Relaxed structures from a DFT study of these cases:
- a Ga dangling bond (backed by three N) with added OH near the interface of SiO2 on the polar faces of Al0.25Ga0.75N
- a Ga dangling bond (backed by three N) near the interface of SiO2 on the polar faces of Al0.25Ga0.75N

They can include metastable forms and reference structures, such as a clean host or a free molecule. Learned potentials proposed many of the starting structures, and made any amorphous part.

A periodic cell (Al20Ga59H6N75O74Si33), relaxed in r2SCAN:
267
Lattice="11.4786 0 0 -0.4415 11.4701 0 0.8757 -0.6175 24.9292" pbc="T T T"
N 2.295 8.83 0.441
N 8.49 7.171 0.487
N 4.621 11.053 0.574
N 9.4 4.148 0.675
N 6.239 4.886 0.741
N 3.295 5.709 0.712
N 0.158 6.437 0.697
N 5.42 7.925 0.677
N 1.033 3.384 0.841
N 10.749 9.553 0.838
N 7.78 10.318 0.832
N 1.874 0.403 0.865
N 10.371 1.124 0.922
N 7.221 1.895 0.86
N 4.132 2.688 0.947
Ga 8.029 5.399 1.249
Ga 10.289 7.702 1.228
Ga 4.093 9.291 1.21
Ga 6.788 0.075 1.343
Ga 3.744 0.838 1.299
Ga 11.152 4.689 1.331
Ga 1.919 7.021 1.262
Ga 7.215 8.509 1.304
Al 1.047 10.053 1.277
Ga 9.009 2.383 1.398
Ga 2.786 3.966 1.419
Al 5.019 6.167 1.372
Al 9.481 10.845 1.428
Al 0.59 1.647 1.453
Ga 5.909 3.161 1.497
N 8.033 5.439 3.236
N 1.974 6.998 3.248
N 10.273 7.708 3.206
N 4.108 9.213 3.214
N 1.101 9.966 3.193
N 6.775 0.076 3.293
N 3.73 0.842 3.274
N 0.626 1.634 3.314
N 8.972 2.394 3.34
N 11.169 4.679 3.276
N 5.008 6.209 3.274
N 7.158 8.475 3.254
N 9.441 10.782 3.299
N 5.911 3.196 3.41
N 2.81 3.986 3.353
Ga 1.953 0.314 3.86
Ga 10.321 1.111 3.918
Ga 4.123 2.64 3.94
Ga 1.033 3.427 3.936
Ga 9.389 4.198 3.916
Al 6.32 4.966 3.92
Al 3.265 5.735 3.904
Ga 0.165 6.47 3.866
Ga 8.512 7.211 3.889
Al 5.424 7.977 3.868
Al 2.386 8.745 3.875
Ga 10.778 9.49 3.855
Ga 7.66 10.264 3.916
Ga 4.575 11.007 3.912
Ga 7.21 1.858 3.964
N 1.945 0.317 5.801
N 10.317 1.096 5.85
N 6.327 4.961 5.818
N 3.238 5.736 5.809
N 0.19 6.436 5.841
N 8.52 7.231 5.843
N 5.417 8.011 5.785
N 2.414 8.713 5.802
N 10.77 9.496 5.801
N 7.194 1.818 5.899
N 4.119 2.632 5.882
N 0.999 3.434 5.867
N 9.439 4.201 5.861
N 7.623 10.296 5.875
N 4.604 10.988 5.877
Ga 0.621 1.602 6.436
Ga 8.983 2.383 6.449
Al 11.18 4.682 6.439
Al 1.932 6.959 6.417
Ga 10.302 7.724 6.445
Ga 1.06 10.006 6.428
Ga 9.43 10.769 6.449
Al 6.763 0.069 6.493
Ga 3.704 0.816 6.468
Ga 5.908 3.17 6.484
Ga 2.786 3.939 6.453
Ga 8.083 5.449 6.518
Ga 5.012 6.231 6.508
Ga 7.178 8.495 6.503
Al 4.146 9.242 6.459
N 11.173 4.649 8.321
N 1.94 6.919 8.325
N 6.756 0.085 8.394
N 3.674 0.856 8.416
N 0.664 1.553 8.363
N 8.986 2.369 8.365
N 5.887 3.207 8.436
N 2.819 3.886 8.399
N 10.274 7.738 8.39
N 4.185 9.219 8.378
N 1.073 10.049 8.379
N 9.442 10.758 8.392
N 8.04 5.43 8.474
N 5.057 6.226 8.52
N 7.137 8.469 8.473
Al 4.145 2.632 8.916
Ga 0.118 6.438 8.932
Ga 2.386 8.726 8.91
Al 1.948 0.326 9.013
Ga 10.343 1.109 8.963
Ga 7.229 1.881 9.035
Ga 1.008 3.356 8.99
Ga 9.413 4.142 9.027
Ga 3.277 5.648 9.04
Ga 10.789 9.502 9.03
Ga 7.659 10.272 9.025
Al 6.33 4.93 9.139
Ga 8.514 7.227 9.114
Ga 4.553 11.037 9.072
Al 5.426 7.995 9.166
N 4.152 2.674 10.751
N 2.371 8.619 10.838
N 1.964 0.29 10.902
N 10.383 1.152 10.857
N 0.959 3.29 10.929
N 9.433 4.077 10.946
N 0.148 6.462 10.855
N 7.299 1.884 10.98
N 10.833 9.52 11.018
N 7.722 10.296 10.959
N 6.335 4.918 11.101
N 3.194 5.628 11.118
N 8.53 7.234 11.059
N 4.509 11.03 11.077
Al 1.869 6.899 11.21
N 5.345 8.061 11.156
Ga 9.524 10.857 11.396
Ga 2.732 3.738 11.455
Ga 11.195 4.655 11.501
Ga 1.167 9.995 11.538
Ga 6.793 0.107 11.588
Ga 3.688 1 11.577
Al 9.071 2.32 11.581
Ga 5.876 3.061 11.573
Al 0.684 1.484 11.708
Ga 8.179 5.394 11.674
Ga 10.327 7.725 11.727
Ga 7.23 8.546 11.732
Al 3.929 9.314 11.656
Ga 5.006 6.195 11.82
O 2.397 2.149 12.757
O 11.557 0.535 13.113
O 5.222 2.083 13.069
O 2.595 9.677 13.079
O 11.466 5.101 13.249
H 10.562 7.842 13.238
O 9.353 1.995 13.267
O 6.943 -0.07 13.357
O 8.771 5.277 13.38
O 7.428 8.888 13.517
O 5.026 6.029 13.649
H 2.597 2.201 13.707
Si 10.259 0.901 14.041
Si 10.161 5.237 14.186
Si 7.419 10.366 14.171
O 8.973 10.959 14.182
Si 5.3 2.387 14.658
O 3.489 7.835 14.684
Si 2.969 9.355 14.672
O 6.449 3.534 14.808
O 4.175 10.388 14.859
O 3.767 2.855 15.049
Si 4.223 6.421 14.989
O 10.214 3.987 15.206
O 3.001 5.345 15.22
O 10.193 6.542 15.185
O 10.802 1.459 15.465
O 6.707 10.391 15.644
O 5.658 1.167 15.65
O 1.235 3.304 15.689
Si 2.75 3.863 15.828
O 1.842 9.513 15.811
O 7.836 5.618 15.921
Si 5.241 11.035 15.886
Si 11.146 2.958 15.993
Si 7.209 4.114 16.115
Si 9.034 6.692 16.289
O 5.108 6.559 16.375
O 8.678 8.282 16.476
O 8.219 3.015 16.73
O 10.926 9.703 16.659
O 6.033 4.28 17.226
Si 0.962 9.417 17.177
Si 9.472 9.423 17.326
O 3.11 3.863 17.376
O 4.69 10.651 17.35
O 10.7 3.049 17.564
O 8.607 10.773 17.583
Si 5.659 5.775 17.72
O 9.546 6.231 17.758
O 1.062 7.965 17.934
Si 9.144 2.97 18.071
O 1.448 10.565 18.24
O 6.991 6.315 18.519
Si 3.181 4.656 18.768
O 4.46 5.656 18.792
O 9.845 8.923 18.83
Si 5.328 -0.404 18.9
Si 8.461 0.054 18.918
O 8.915 1.597 18.872
O 1.866 5.58 18.938
Si 8.505 5.803 18.927
O 8.665 4.188 19.044
O 6.879 -0.04 19.058
O 4.485 0.96 19.16
Si 1.404 7.094 19.281
Si 1.666 -0.354 19.767
O 3.354 3.464 19.829
O 4.443 9.785 19.808
O 2.08 1.195 19.989
O 2.64 7.834 20.009
Si 3.554 1.89 20.117
Si 9.928 9.852 20.165
O 8.614 10.777 20.234
O 11.159 10.892 20.151
O 8.957 6.494 20.308
O 11.618 6.902 20.296
Si 3.269 9.139 20.726
O 2.113 10.27 20.82
Si 10.225 7.143 21.077
O 10.057 8.738 21.311
O 4.3 1.925 21.547
O 5.795 -0.236 22.064
O 3.649 8.689 22.247
Si 5.24 1.165 22.599
O 10.137 6.477 22.585
O 6.154 8.636 23.145
O 5.36 4.193 23.218
O 1.569 7.302 23.224
O 11.487 4.266 23.273
O 2.759 4.696 23.333
O 6.439 1.938 23.378
O 10.202 1.908 23.37
O 8.785 4.101 23.369
O 7.407 6.253 23.387
O 1.554 0.873 23.489
O 4.681 6.61 23.53
Si 2.701 8.377 23.549
Ga 6.017 10.376 23.505
O 8.205 -0.564 23.552
O 8.735 8.329 23.556
O 10.339 10.346 23.608
O 4.137 0.622 23.74
Ga 7.024 3.719 23.724
Ga 1.193 5.566 23.671
Si 8.963 6.745 23.677
O 1.987 9.851 23.675
Si 10.212 3.454 23.787
Si 4.209 5.073 23.838
Si 6.154 7.235 23.827
Ga 11.286 0.588 23.872
Si 2.714 -0.068 24.035
Si 8.865 9.856 23.989
H 1.938 2.755 24.744
H 11.572 9.028 24.745
H 8.057 1.25 24.764
H 5.11 2.117 24.864

A periodic cell (Al20Ga59H6N75O74Si33, charge +2), relaxed in r2SCAN:
267
Lattice="11.4786 0 0 -0.4415 11.4701 0 0.8757 -0.6175 24.9292" pbc="T T T"
N 8.502 7.176 0.49
N 2.306 8.838 0.456
N 4.633 11.065 0.586
N 9.415 4.158 0.703
N 3.301 5.718 0.741
N 0.167 6.445 0.725
N 5.429 7.936 0.692
N 6.248 4.897 0.757
N 7.795 10.325 0.846
N 1.889 0.42 0.881
N 10.387 1.133 0.943
N 7.235 1.905 0.872
N 1.045 3.398 0.873
N 10.764 9.565 0.851
N 4.142 2.703 0.968
Ga 8.039 5.41 1.247
Ga 10.298 7.716 1.225
Ga 4.103 9.304 1.207
Ga 6.802 0.084 1.338
Ga 3.758 0.85 1.297
Ga 11.163 4.701 1.349
Ga 1.929 7.038 1.266
Ga 7.229 8.517 1.297
Al 1.061 10.069 1.276
Ga 9.024 2.391 1.401
Ga 2.796 3.979 1.441
Al 5.03 6.179 1.376
Al 9.495 10.855 1.432
Al 0.605 1.659 1.466
Ga 5.924 3.173 1.498
N 8.05 5.46 3.249
N 10.287 7.733 3.218
N 4.121 9.236 3.227
N 1.114 9.992 3.206
N 6.791 0.094 3.303
N 3.744 0.861 3.29
N 0.643 1.657 3.346
N 11.187 4.697 3.315
N 5.022 6.229 3.286
N 1.986 7.026 3.268
N 7.176 8.493 3.259
N 9.459 10.801 3.315
N 8.988 2.411 3.357
N 5.928 3.212 3.421
N 2.822 4.005 3.394
Ga 1.971 0.33 3.862
Ga 10.333 1.127 3.917
Ga 4.146 2.653 3.933
Ga 9.396 4.217 3.913
Al 6.336 4.986 3.911
Al 3.28 5.769 3.898
Ga 0.178 6.502 3.858
Ga 8.529 7.234 3.885
Al 5.441 8.002 3.855
Al 2.399 8.775 3.876
Ga 10.797 9.511 3.857
Ga 7.676 10.28 3.906
Ga 4.592 11.026 3.907
Ga 7.226 1.875 3.959
Ga 1.045 3.445 3.955
N 1.964 0.345 5.827
N 6.344 4.985 5.82
N 3.256 5.785 5.82
N 5.437 8.045 5.781
N 2.423 8.757 5.819
N 10.795 9.53 5.819
N 10.335 1.119 5.87
N 7.216 1.846 5.908
N 4.148 2.653 5.895
N 1.019 3.459 5.946
N 9.45 4.225 5.877
N 0.201 6.477 5.853
N 8.542 7.261 5.854
N 7.643 10.322 5.879
N 4.621 11.021 5.891
Ga 0.63 1.591 6.428
Ga 8.999 2.405 6.447
Ga 2.852 3.985 6.391
Al 11.174 4.743 6.405
Al 1.94 7.011 6.407
Al 4.162 9.271 6.446
Ga 9.446 10.786 6.446
Al 6.787 0.096 6.481
Ga 3.724 0.841 6.472
Ga 5.937 3.196 6.475
Ga 8.095 5.483 6.506
Ga 5.046 6.272 6.481
Ga 10.317 7.767 6.453
Ga 7.197 8.524 6.488
Ga 1.075 10.04 6.456
N 11.183 4.709 8.335
N 1.94 6.988 8.327
N 6.786 0.117 8.391
N 3.696 0.895 8.442
N 0.679 1.595 8.444
N 9.006 2.39 8.379
N 5.902 3.236 8.448
N 2.87 3.949 8.402
N 10.299 7.792 8.418
N 4.199 9.245 8.372
N 1.086 10.123 8.438
N 9.467 10.783 8.396
N 8.059 5.46 8.475
N 5.093 6.265 8.498
N 7.158 8.498 8.468
Ga 1.062 3.429 8.601
Al 4.173 2.661 8.91
Ga 0.136 6.504 8.945
Ga 2.402 8.793 8.922
Ga 10.324 1.109 8.987
Ga 7.238 1.909 9.027
Ga 9.412 4.166 9.004
Ga 3.306 5.757 8.975
Ga 7.686 10.294 9.007
Ga 4.588 11.051 9.032
Al 1.996 0.38 9.083
Al 6.346 4.962 9.124
Ga 8.534 7.261 9.101
Al 5.45 8.03 9.145
Ga 10.803 9.557 9.088
N 4.133 2.711 10.772
N 10.341 1.113 10.891
N 9.445 4.091 10.921
N 0.167 6.489 10.885
N 2.382 8.694 10.86
N 7.72 10.293 10.933
N 2.027 0.394 11.037
N 7.292 1.912 10.992
N 3.225 5.756 11.011
N 4.556 11.028 11.026
N 6.338 4.934 11.102
N 8.552 7.255 11.051
N 5.358 8.083 11.148
N 10.856 9.582 11.1
Al 1.884 6.983 11.2
Ga 2.874 3.949 11.339
Ga 6.819 0.105 11.539
N 0.993 3.281 11.461
Ga 11.114 4.75 11.534
Ga 3.84 0.989 11.578
Al 9.06 2.348 11.584
Ga 5.885 3.081 11.601
Ga 8.175 5.426 11.65
Ga 1.207 10.047 11.643
Ga 9.451 10.823 11.566
Al 0.552 1.406 11.677
Ga 7.229 8.552 11.697
Al 3.962 9.345 11.666
Ga 5.032 6.245 11.812
Ga 10.327 7.774 11.763
O 1.744 3.473 12.832
O 5.043 1.966 13.009
O 2.632 9.784 13.102
O 11.685 0.722 13.233
O 6.925 -0.066 13.31
O 9.385 2.084 13.264
H 1.085 4.195 13.301
O 11.491 5.099 13.318
O 8.831 5.261 13.323
H 10.565 7.809 13.277
O 7.456 8.89 13.477
O 4.943 5.937 13.607
O 9.032 10.98 13.808
Si 10.284 0.982 14.025
Si 7.442 10.38 14.084
Si 10.137 5.215 14.246
O 3.255 7.677 14.49
Si 5.183 2.262 14.636
O 6.386 3.379 14.729
Si 2.973 9.258 14.667
Si 4.076 6.327 14.921
O 4.369 10.016 14.877
O 3.698 2.754 15.05
O 2.892 5.213 15.139
O 10.178 3.94 15.208
O 10.147 6.521 15.21
O 10.635 1.406 15.538
O 5.535 0.999 15.556
O 6.85 10.457 15.595
O 1.14 3.205 15.71
Si 2.669 3.744 15.812
O 7.768 5.573 15.816
O 1.883 9.488 15.822
Si 5.301 10.896 15.87
Si 7.117 4.068 16.03
Si 11.057 2.902 16.058
O 4.952 6.555 16.297
Si 8.944 6.654 16.284
O 8.639 8.251 16.483
O 10.922 9.632 16.628
O 8.125 3.006 16.71
O 5.902 4.279 17.081
Si 0.958 9.364 17.175
Si 9.472 9.377 17.332
O 4.765 10.545 17.338
O 3.025 3.811 17.352
O 10.587 3.048 17.602
Si 5.548 5.761 17.635
O 8.621 10.736 17.591
O 9.438 6.147 17.736
O 1.058 7.902 17.909
Si 9.018 2.952 18.081
O 1.43 10.511 18.237
O 6.892 6.288 18.424
Si 3.121 4.598 18.748
O 4.379 5.626 18.727
O 9.858 8.885 18.828
Si 8.445 0.006 18.924
O 8.817 1.568 18.856
Si 8.385 5.771 18.914
Si 4.885 10.979 18.9
O 1.805 5.511 18.951
O 6.872 -0.141 19.087
O 4.477 0.874 19.131
O 8.509 4.154 19.054
Si 1.355 7.033 19.276
Si 1.665 -0.398 19.767
O 3.368 3.405 19.787
O 4.417 9.697 19.79
O 2.086 1.149 19.976
O 2.578 7.771 20.028
Si 3.566 1.833 20.09
Si 9.928 9.82 20.168
O 8.625 10.756 20.237
O 11.161 10.853 20.161
O 8.86 6.488 20.274
O 11.539 6.852 20.252
Si 3.241 9.074 20.721
O 2.11 10.227 20.819
Si 10.155 7.105 21.041
O 10.02 8.7 21.308
O 4.322 1.896 21.515
O 5.791 -0.249 22.07
O 3.636 8.644 22.243
O 10.086 6.44 22.548
Si 5.252 1.164 22.593
O 6.149 8.637 23.16
O 5.351 4.174 23.252
O 11.49 4.276 23.297
O 1.543 7.318 23.265
O 6.456 1.934 23.372
O 10.202 1.911 23.407
O 8.79 4.107 23.405
O 2.757 4.698 23.365
O 7.398 6.248 23.402
O 1.565 0.888 23.513
Ga 6.032 10.379 23.503
O 8.217 -0.563 23.569
O 4.683 6.604 23.554
O 8.741 8.324 23.576
Si 2.7 8.378 23.556
O 10.356 10.345 23.627
Ga 7.027 3.714 23.725
Ga 1.196 5.573 23.686
Si 8.957 6.735 23.673
O 2.017 9.866 23.692
O 4.151 0.65 23.752
Si 10.22 3.459 23.807
Si 6.153 7.236 23.838
Ga 11.298 0.59 23.879
Si 4.209 5.071 23.86
Si 2.732 -0.051 24.044
Si 8.879 9.854 23.996
H 8.075 1.263 24.774
H 1.952 2.772 24.775
H 11.584 9.041 24.758
H 5.105 2.137 24.882

A periodic cell (Al20Ga59H6N75O74Si33, charge +1, net moment 1 μB), relaxed in r2SCAN:
267
Lattice="11.4786 0 0 -0.4415 11.4701 0 0.8757 -0.6175 24.9292" pbc="T T T"
N 8.495 7.175 0.49
N 2.298 8.838 0.453
N 4.626 11.063 0.587
N 9.405 4.157 0.693
N 3.294 5.718 0.731
N 0.16 6.446 0.715
N 5.421 7.933 0.691
N 6.241 4.895 0.753
N 10.756 9.565 0.849
N 7.787 10.324 0.843
N 1.881 0.417 0.873
N 10.376 1.133 0.935
N 7.227 1.904 0.871
N 1.036 3.396 0.858
N 4.134 2.699 0.959
Ga 10.292 7.714 1.231
Ga 4.095 9.302 1.214
Ga 6.795 0.083 1.345
Ga 3.748 0.849 1.304
Ga 11.155 4.701 1.343
Ga 8.031 5.408 1.252
Ga 1.921 7.035 1.27
Ga 7.221 8.516 1.303
Al 1.053 10.068 1.282
Ga 9.016 2.392 1.405
Ga 2.788 3.977 1.433
Al 5.021 6.176 1.379
Al 9.487 10.855 1.436
Al 0.595 1.658 1.46
Ga 5.913 3.171 1.501
N 8.04 5.456 3.248
N 10.278 7.729 3.217
N 4.11 9.233 3.226
N 1.105 9.991 3.205
N 6.78 0.093 3.303
N 3.732 0.861 3.288
N 0.631 1.652 3.329
N 11.175 4.697 3.296
N 5.011 6.226 3.285
N 1.976 7.021 3.265
N 7.164 8.491 3.259
N 9.449 10.801 3.314
N 8.979 2.411 3.355
N 5.915 3.211 3.418
N 2.813 4.004 3.373
Ga 1.956 0.334 3.872
Ga 10.328 1.128 3.925
Ga 4.129 2.658 3.942
Ga 1.035 3.443 3.946
Ga 9.394 4.217 3.921
Al 6.324 4.983 3.917
Al 3.267 5.759 3.907
Ga 0.167 6.492 3.87
Ga 8.519 7.231 3.89
Al 5.429 7.998 3.862
Al 2.387 8.77 3.882
Ga 10.787 9.509 3.862
Ga 7.666 10.28 3.913
Ga 4.579 11.027 3.913
Ga 7.215 1.877 3.964
N 1.947 0.349 5.827
N 6.332 4.984 5.82
N 3.239 5.771 5.82
N 5.422 8.04 5.782
N 2.41 8.752 5.818
N 10.783 9.525 5.817
N 10.326 1.12 5.869
N 7.2 1.846 5.907
N 4.125 2.658 5.893
N 1.003 3.455 5.892
N 9.447 4.224 5.878
N 0.191 6.465 5.857
N 8.53 7.258 5.852
N 7.631 10.32 5.879
N 4.607 11.018 5.889
Ga 2.799 3.971 6.436
Al 11.186 4.715 6.437
Al 1.93 7 6.417
Ga 9.438 10.789 6.449
Al 6.773 0.096 6.483
Ga 3.708 0.846 6.475
Ga 0.623 1.624 6.455
Ga 8.988 2.404 6.451
Ga 5.912 3.196 6.481
Ga 8.087 5.478 6.51
Ga 5.023 6.262 6.491
Ga 10.308 7.758 6.456
Ga 7.183 8.52 6.493
Al 4.148 9.268 6.45
Ga 1.062 10.043 6.457
N 11.185 4.687 8.341
N 1.932 6.979 8.333
N 6.77 0.116 8.387
N 3.682 0.896 8.44
N 0.662 1.585 8.42
N 8.988 2.39 8.377
N 5.882 3.237 8.446
N 2.83 3.935 8.398
N 10.285 7.787 8.414
N 4.186 9.245 8.373
N 1.075 10.113 8.432
N 9.451 10.78 8.394
N 8.044 5.459 8.471
N 5.071 6.26 8.503
N 7.142 8.494 8.468
Al 4.143 2.675 8.921
Ga 1.04 3.403 8.928
Ga 0.121 6.487 8.942
Ga 2.389 8.783 8.923
Ga 10.318 1.111 8.983
Ga 7.221 1.913 9.024
Ga 9.409 4.17 9.005
Ga 3.285 5.72 8.998
Ga 7.67 10.294 9.006
Ga 4.571 11.054 9.033
Al 1.973 0.38 9.065
Al 6.331 4.962 9.127
Ga 8.522 7.256 9.102
Al 5.432 8.025 9.149
Ga 10.789 9.553 9.085
N 4.103 2.733 10.776
N 10.321 1.13 10.888
N 0.923 3.312 10.935
N 9.424 4.103 10.92
N 0.152 6.501 10.879
N 2.367 8.7 10.861
N 7.706 10.3 10.929
N 2.008 0.41 11.02
N 7.266 1.919 10.985
N 3.202 5.737 11.033
N 8.54 7.257 11.049
N 4.539 11.037 11.027
N 6.325 4.941 11.098
N 5.344 8.086 11.15
N 10.84 9.589 11.094
Al 1.871 6.98 11.193
Ga 2.78 3.919 11.428
Ga 6.804 0.114 11.533
Ga 11.15 4.715 11.493
Ga 3.816 1.008 11.557
Al 0.567 1.523 11.621
Al 9.034 2.364 11.571
Ga 5.851 3.092 11.588
Ga 1.189 10.069 11.614
Ga 9.446 10.844 11.551
Ga 8.168 5.425 11.656
Ga 7.222 8.554 11.69
Al 3.948 9.35 11.665
Ga 5.005 6.235 11.805
Ga 10.324 7.769 11.754
O 5.047 1.983 13.021
O 2.086 3.269 13.02
O 2.651 9.777 13.108
O 11.685 0.847 13.191
O 6.932 -0.066 13.305
O 9.333 2.112 13.261
O 11.463 5.014 13.271
O 8.783 5.255 13.344
H 10.554 7.817 13.269
H 1.379 3.865 13.383
O 7.49 8.899 13.466
O 4.963 5.963 13.614
O 9.057 11.008 13.774
Si 10.283 1.034 13.989
Si 7.473 10.392 14.063
Si 10.137 5.193 14.202
O 3.266 7.679 14.531
Si 5.212 2.262 14.64
O 6.407 3.387 14.739
Si 2.995 9.264 14.669
Si 4.104 6.334 14.933
O 4.393 10.017 14.889
O 3.745 2.735 15.133
O 10.173 3.955 15.225
O 2.936 5.212 15.175
O 10.161 6.508 15.177
O 10.634 1.421 15.516
O 5.588 0.998 15.553
O 6.892 10.456 15.582
O 1.156 3.211 15.712
Si 2.69 3.741 15.826
O 7.782 5.575 15.841
O 1.903 9.507 15.827
Si 5.344 10.896 15.862
Si 11.068 2.912 16.044
Si 7.136 4.068 16.038
O 4.991 6.566 16.305
Si 8.98 6.646 16.268
O 8.674 8.245 16.48
O 10.941 9.647 16.64
O 8.137 3.001 16.724
O 5.923 4.278 17.095
Si 0.98 9.376 17.175
Si 9.489 9.377 17.334
O 4.82 10.552 17.34
O 3.009 3.81 17.378
O 10.612 3.039 17.599
Si 5.577 5.765 17.638
O 8.628 10.73 17.603
O 9.472 6.151 17.729
O 1.076 7.916 17.916
Si 9.046 2.952 18.081
O 1.454 10.521 18.241
O 6.919 6.288 18.436
O 4.4 5.636 18.726
Si 3.14 4.611 18.757
O 9.877 8.888 18.834
Si 8.465 0.011 18.935
O 8.847 1.57 18.865
Si 8.418 5.775 18.906
Si 4.91 10.993 18.898
O 1.829 5.529 18.974
O 6.891 -0.119 19.116
O 4.491 0.885 19.119
O 8.547 4.159 19.055
Si 1.375 7.05 19.285
Si 1.684 -0.383 19.765
O 3.396 3.423 19.803
O 4.435 9.714 19.791
O 2.099 1.168 19.965
O 2.593 7.798 20.034
Si 3.583 1.845 20.083
Si 9.949 9.824 20.171
O 8.647 10.76 20.247
O 11.182 10.859 20.161
O 8.886 6.493 20.268
O 11.561 6.864 20.263
Si 3.259 9.097 20.728
O 2.134 10.257 20.825
Si 10.172 7.111 21.047
O 10.04 8.706 21.313
O 4.335 1.891 21.508
O 5.794 -0.256 22.075
O 3.645 8.659 22.25
Si 5.253 1.157 22.593
O 10.09 6.444 22.553
O 5.348 4.176 23.245
O 1.551 7.315 23.25
O 6.154 8.636 23.159
O 11.483 4.278 23.291
O 6.453 1.932 23.372
O 10.201 1.913 23.391
O 8.783 4.104 23.392
O 2.754 4.7 23.353
O 7.397 6.25 23.401
O 1.557 0.884 23.503
O 4.681 6.605 23.545
Ga 6.025 10.375 23.516
O 8.211 -0.563 23.567
O 8.742 8.326 23.57
Si 2.698 8.38 23.556
O 10.348 10.347 23.618
O 4.142 0.646 23.741
Ga 7.022 3.714 23.728
Ga 1.192 5.574 23.684
Si 8.956 6.738 23.675
O 2.005 9.864 23.682
Si 10.213 3.459 23.801
Si 6.151 7.235 23.84
Ga 11.29 0.591 23.878
Si 4.205 5.072 23.855
Si 2.724 -0.054 24.038
Si 8.873 9.855 23.996
H 8.066 1.261 24.774
H 1.942 2.769 24.761
H 11.576 9.042 24.757
H 5.101 2.128 24.874
